r2SCAN predicts that a Zn atom (bonded to 4 O and 1 H; to 4 O without the defect; 2.19 Å from the defect) at an O vacancy holding two H (charge 0; as two H on metals; the missing O was bonded to 1 In, 1 Ga and 2 Zn; nearest metals Ga at 1.8 Å, Zn at 2.1 Å, In at 2.4 Å, Zn at 2.6 Å and Ga at 3.3 Å) in amorphous In-Ga-Zn oxide (In:Ga:Zn = 1:1:4) (remark: such values missed their lab check; a learned potential made the glass) has a ⁶⁷Zn quadrupole coupling constant (C_Q) of -22.3 MHz and an electric field gradient asymmetry parameter of 0.88.
LAK on r2SCAN geometries gives a Zn atom (bonded to 3 O; to 4 O without the defect; 2.70 Å from the defect) at an O vacancy with one H 2.0 Å away (charge -1; as H on metal; the missing O was bonded to 2 Ga and 2 Zn; the metals nearest to the vacant site are Ga at 1.5 Å, Zn at 1.6 Å, Ga at 2.0 Å, Zn at 2.7 Å and Zn at 2.8 Å) in a-Ga-Zn-O (cation ratio Ga:Zn = 2:1) (remark: such values missed their lab check; a learned potential made the glass; metals trap two of the electrons) a ⁶⁷Zn quadrupole coupling constant (C_Q) of 56.2 MHz.
r2SCAN gives a Zn atom (bonded to 5 O; 3.09 Å from the defect) at an O vacancy with one H 2.1 Å away (charge -1; as H on metal; the missing O was bonded to 3 In and 1 Zn; the metals nearest to the vacant site are Zn at 1.7 Å, In at 1.7 Å, In at 2.1 Å, In at 2.6 Å and Zn at 3.6 Å) in amorphous multicomponent oxide with In, Ga and Zn cations in a mole ratio of 2:1:2 (remark: such values missed their lab check; a learned potential made the glass; it may ionize in a larger cell; metals trap two of the electrons, and in HSE06 such forms are almost never as stable as charge +1; the sign means little, as η is near 1) a ⁶⁷Zn quadrupole coupling constant (C_Q) of 19.1 MHz and an electric field gradient asymmetry parameter of 0.96.
LAK on r2SCAN geometries gives a Zn atom (bonded to 4 O; 3.66 Å from the defect) at an O vacancy holding two H (charge 0; as two H on metals; the missing O was bonded to 4 In; nearest metals In at 1.7 Å, In at 2.4 Å, In at 2.4 Å, In at 2.8 Å and Zn at 3.7 Å) in a-In-Zn-O (cation ratio In:Zn = 2:1) (remark: such values missed their lab check; a learned potential made the glass; includes a lasting rearrangement of the glass) a ⁶⁷Zn quadrupole coupling constant (C_Q) of 15.3 MHz.